- the aqueous cleavage of the Si-O bond of Si(OH)2F-OSiH3 (a cluster model of SiO2) by water (helped by H2SO4), 3 further explicit waters, etchant at 1 mol/L, its parts already together, associative path: ωB97M-V/C-PCM//B3LYP-D4 (remark: this method missed its lab check; the change with temperature is unreliable) log10(k<sub>Eyring</sub>/s⁻¹) per bond at 80 °C with 1 mol/L pre-associated etchant 0.5, log10(k<sub>Eyring</sub>/s⁻¹) per bond at 160 °C with 1 mol/L pre-associated etchant 0.8
- In<sub>2</sub>O<sub>3</sub> in the amorphous state, O atom (bonded to 4 In; 3.43 Å from the defect) at an O vacancy (charge +2; the missing O was bonded to 4 In; nearest metals In at 2.0 Å, In at 2.4 Å, In at 2.5 Å, In at 2.7 Å and In at 3.2 Å): r2SCAN (remark: not checked against measurements; a learned potential made the glass; includes a lasting rearrangement of the glass; without the cell's charged background, about 0.2 eV higher per unit of positive charge; with the core hole its sign may differ) O 1s BE shift (initial state only) vs. mean O BE of the defect-free film 0.50 eV, O 1s binding energy shift in the initial-state approximation, relative to the same atom without the defect 0.04 eV
- CO over Mo(110) half covered by a (2×1) O adlayer in threefold hollows, coverage 0.89 per nm², intact: RPBE (remark: not checked against measurements) electronic adsorption energy ΔE<sub>ads</sub>, exothermic negative -0.84 eV
- TS(Zn(CH<sub>3</sub>)<sub>2</sub> + SiH<sub>4</sub> → Zn(SiH<sub>3</sub>)(CH<sub>3</sub>) + CH<sub>4</sub>, gas-phase silylation), singlet path: ωB97X-D3(BJ) length of the Zn-C bond being cleaved 2.14 Å, Mayer bond order for the Zn-C bond being cleaved 0.63, length of the H-Si bond being cleaved 1.91 Å, Mayer bond order for the H-Si bond being cleaved 0.36, Zn-Si distance (forming bond) 2.61 Å, BO_Mayer(Zn–Si) of the forming bond 0.46
- o-HfO<sub>2</sub> (space group Pca2<sub>1</sub>, orthorhombic), substitutional Ta impurity at the Hf site, in its lowest form at each charge: DD-r2SCAN (remark: not checked against measurements) (+/0) defect level above the top of the valence band 5.05 eV, pressure derivative of the (+1/0) level position above the valence-band maximum 12 meV/GPa, pressure dependence of the (+1/0) level depth below E<sub>C</sub>, d(E<sub>C</sub> − E<sub>T</sub>)/dP -1 meV/GPa
- bcc W(100) with a thin SiC capping layer made by melt-quenching, layer of 44 atoms per nm², mean of 2 samples, 161 Å² surface cell: PBEsol + spin-orbit coupling + Boltzmann transport (remark: the same calculation in r2SCAN missed its lab check; a learned potential made the layer; the bare face reconstructs in this cell) fraction of drift momentum lost in surface scattering, 1 - p (0 if specular) 0.554, dρ/d(1/t) per surface in the thick-film limit 11.19 μΩ cm nm
- amorphous SiO<sub>2</sub> with 4.1 OH per 100 Å² of surface, reaction O-[C4H12NSi]* + Hf(OtBu)4 → O-Hf(OtBu)3* + [C4H12NSi]OtBu (Hf(OtBu)4 = tetrakis(tert-butoxo)hafnium) at a full inhibitor layer of bis(dimethylamino)dimethylsilane (bound by SiMe2(NMe2)2 + H* → SiC4H12N* + C2H7N; 2.1 per nm²), 1.45 nm² cell: r2SCAN+rVV10 (remark: one patch of a glass that a learned potential made; the slab has a lower form) shorter reacting Si-O distance at the transition state 1.76 Å, longer reacting Si–O bond distance at the saddle point 2.09 Å, shorter reacting Hf-O distance at the transition state 2.30 Å, longer reacting Hf–O bond distance at the saddle point 3.12 Å
- single CO molecule on freestanding graphene with a pore formed by removing one six-carbon ring and capping each of the 6 edge atoms with one H: rev-vdW-DF2 on r2SCAN+rVV10 geometries (remark: r2SCAN+rVV10 missed its lab check on the few such cases measured; partly strain, at r2SCAN+rVV10's lattice constant) energy at the top of the permeation barrier, measured from the gas-phase level 1.65 eV, energy barrier E<sub>b</sub> for crossing the membrane from the physisorption well 1.83 eV
- the aqueous cleavage of the Si-F bond of Si(OSiH3)(OH)2-F (a cluster model of fluorinated SiO2) by acid hydrolysis with H3O⁺, 3 further explicit waters, etchant at 1 mol/L, associative path: ωB97M-V/SMD//B3LYP-D4 (remark: this method missed its lab check; probably too high, as the hydronium must stay beside the bond) G(reactant complex) − G(separated reactants) at 25 °C 32.5 kJ mol⁻¹, ΔG<sub>TS1</sub> relative to the sum of the isolated reactants (Si–O bond making, T = 25 °C) 65.0 kJ mol⁻¹, Gibbs energy change from the separated reactants to the first intermediate (adduct) at 25 °C 61.0 kJ mol⁻¹, Gibbs free energy of the second transition state (H transfer) relative to the separated reactants at 25 °C 87.9 kJ mol⁻¹, Gibbs free energy of the second intermediate (adduct) relative to the separated reactants at 25 °C 82.7 kJ mol⁻¹, Gibbs free energy of TS3 (Si-F bond cleavage and H transfer) relative to the separated reactants at 25 °C 101.4 kJ mol⁻¹
- electron-attachment-induced CO loss from gas-phase GeH<sub>2</sub>(CO) giving GeH<sub>2</sub>⁻: B2GP-PLYP-D3(BJ)//ωB97X-D3(BJ) (remark: not checked against measurements) thermodynamic energy threshold E<sub>thr</sub> at 0 K -0.29 eV
- wurtzite AlN alloyed with Zn and V at 8.33% and 4.17% of the cation sites, respectively, stress-free, one quasi-random Al42Zn4V2N48 cell, single domain: r2SCAN (remark: not checked against measurements) elastic stiffness C<sub>11</sub> 379 GPa, elastic stiffness C<sub>12</sub> 136 GPa, elastic stiffness C<sub>13</sub> 108 GPa, elastic stiffness C<sub>33</sub> 359 GPa, elastic stiffness C<sub>44</sub> 112 GPa
- surface reaction HCOOH_ads → HCOO_ads + H_ads on single-crystal Cu(111): harmonic transition-state theory on optB88-vdW//rev-vdW-DF2 (remark: the same calculation in rev-vdW-DF2 missed its lab check on barriers) log10 of the forward rate constant in s⁻¹ at 200 °C 8.0, log10 of the forward rate constant in s⁻¹ at 300 °C 8.9, log10 of the forward rate constant in s⁻¹ at 400 °C 9.5, 300 °C reverse rate constant per site at unit coverages, log10(k/s⁻¹) 5.5, reactive sticking coefficient at 300 °C (log10) -3.3